{"formula": "pristine (111) facet of Cu", "case": "ordered monolayer of the alcohol C12H26O (R-OH → RO* + ½ H2, R = dodecyl), grafting density 3.64 molecules/nm², 1 per simulation cell", "xc": "rev-vdW-DF2", "remark": "this kind of calculation missed its lab check", "d_SAM (top uncoated-surface atom to top adsorbate atom, excl. H) [angstrom]": 11.8}